Computed values

With r²SCAN+rVV10, we obtain for MoO2Cl2 adsorbed on AlN(10-10) with one OH on each top Al and one H on each top N (associative (non-dissociative) adsorption at 1.08 nm⁻²) (remark: not checked against measurements; the surface is metastable, as it has a lower form) an E_slab+ads − E_slab − E_ads,free of -1.59 eV.
With rev-vdW-DF2//r²SCAN+rVV10, we obtain for amorphous Ta2O5 bearing 4.7 OH per nm², with adsorbed CO (associative (non-dissociative) adsorption at 0.79 nm⁻²) (remark: not checked against measurements; one small patch, and a learned potential made the glass; the surface is metastable, as it has a lower form) an E_slab+ads − E_slab − E_ads,free of -0.33 eV.
With optB88-vdW//rev-vdW-DF2, we obtain for Al(CH3)3 adsorbed on the Cl-precovered (7.8 nm⁻²), Al/Ir-terminated IrAl(110) surface (periodic surface cell of 1.02 square nanometres) (remark: the same calculation in rev-vdW-DF2 missed its lab check on clean surfaces; the layer rearranges into a higher form than its reference, and a lower one may exist; it may split as it lands) a chemisorption or physisorption energy (negative if bound) of -0.99 eV.
Calculations on H2 adsorbed on O-precovered Mo(321) with 10.8 O atoms per nm² (periodic surface cell of 1.11 square nanometres) with rev-vdW-DF2 (remark: this method missed its lab check on clean surfaces) yield a chemisorption or physisorption energy (negative if bound) of -0.53 eV.
Calculations on H2 on Al3Ta(110) with Al termination and an Cl precoverage of 8.6 per nm² (periodic surface cell of 1.4 square nanometres) with r²SCAN+rVV10//rev-vdW-DF2 (remark: the same calculation in rev-vdW-DF2 missed its lab check on clean surfaces; the surface itself rearranges; the layer has a lower arrangement that the search missed; may include a further rebuilding of the surface) yield a chemisorption or physisorption energy (negative if bound) of -0.05 eV and a weakening of adsorption relative to the clean surface (positive if weaker) of 0.00 eV.
With r²SCAN+rVV10//rev-vdW-DF2, we obtain for Ir(CH2CHCH2)3 adsorbed on Ir(111) precovered with 5.6 CO per nm² (1.61 nm² cell) (remark: the same calculation in rev-vdW-DF2 missed its lab check on clean surfaces) a chemisorption or physisorption energy (negative if bound) of -1.59 eV.
Calculations on SiH2Cl2 adsorbed on the Cl-precovered (6.9 nm⁻²), Ni/Si-terminated NiSi(111) surface (periodic surface cell of 1.16 square nanometres) with rev-vdW-DF2 (remark: this method missed its lab check on clean surfaces) yield a chemisorption or physisorption energy (negative if bound) of -0.37 eV and a weakening of adsorption relative to the clean surface (positive if weaker) of 0.03 eV.
With rev-vdW-DF2//r²SCAN+rVV10, we obtain for SiH3(NMe2) adsorbed on bare InAs(110) (coverage 0.64 per nm², intact) (remark: the same calculation in r2SCAN+rVV10 missed its lab check) an E_slab+ads − E_slab − E_ads,free of -0.78 eV.
Calculations on TiI4 adsorbed on Al-terminated γ-TiAl(110) precovered with 3.7 CH3CH(CH2)CH3 per nm² (periodic surface cell of 1.37 square nanometres) with RPBE//rev-vdW-DF2 (remark: the same calculation in rev-vdW-DF2 missed its lab check on clean surfaces; the surface itself rearranges; an adsorbed state may be short-lived; may include a further rebuilding of the surface) yield a chemisorption or physisorption energy (negative if bound) of 1.10 eV.
With r²SCAN+rVV10//rev-vdW-DF2, we obtain for AlH(CH3)2 adsorbed on Al/Co-terminated CoAl(110) precovered with 3.3 PF3 per nm² (0.91 nm² cell) (remark: the same calculation in rev-vdW-DF2 missed its lab check on clean surfaces; a pose with a barely broken bond is lower; an adsorbed state may be short-lived; only a state on top of the layer, and a chemisorbed one may have been missed; it may split as it lands; the slab's lower magnetic state isn't used) a chemisorption or physisorption energy (negative if bound) of -0.42 eV.
With vdW-DF2, we obtain for RuO4 on an otherwise clean Pd(111) surface (associative (non-dissociative) adsorption at 0.95 nm⁻²) (remark: the same calculation in r2SCAN+rVV10 missed its lab check) an E_slab+ads − E_slab − E_ads,free of -1.78 eV.
With optB88-vdW//rev-vdW-DF2, we obtain for WBr5 adsorbed on the silicon-terminated (112) face of tetragonal WSi2 already covered with 5.6 iodine atoms per square nanometer (slab cell with a surface area of 1.24 nm²) (remark: the same calculation in rev-vdW-DF2 missed its lab check on clean surfaces; the surface itself rearranges; the layer has a lower arrangement that the search missed; may include a further rebuilding of the surface) a chemisorption or physisorption energy (negative if bound) of -0.79 eV.
With RPBE//rev-vdW-DF2, we obtain for AlI adsorbed on Al/Rh-terminated RhAl(110) precovered with 8.9 O per nm² (1.01 nm² cell) (remark: the same calculation in rev-vdW-DF2 missed its lab check on clean surfaces; the surface itself rearranges; may include a further rebuilding of the surface) a chemisorption or physisorption energy (negative if bound) of -3.52 eV and a weakening of adsorption relative to the clean surface (positive if weaker) of -0.83 eV.
Calculations on acetylacetone (enol) adsorbed on α-cristobalite SiO2(101) with 4.9 Cl per nm² (coverage 0.61 per nm², intact) with RPBE-D3//r²SCAN+rVV10 (remark: not checked against measurements) yield an E_slab+ads − E_slab − E_ads,free of -0.38 eV.
Calculations on SiMe2(NMe2)2 adsorbed on a free monolayer of WS2 (associative (non-dissociative) adsorption at 0.72 nm⁻²) with RPBE-D3//r²SCAN+rVV10 (remark: not checked against measurements) yield an E_slab+ads − E_slab − E_ads,free of -0.63 eV.
Calculations on Co(CO)3(NO)(ads) on (Co,Si)-terminated CoSi(100) (Si precoverage = 13.7 atoms/nm²) (periodic surface cell of 1.17 square nanometres) with RPBE//rev-vdW-DF2 (remark: the same calculation in rev-vdW-DF2 missed its lab check on clean surfaces; an adsorbed state may be short-lived) yield a chemisorption or physisorption energy (negative if bound) of -0.24 eV.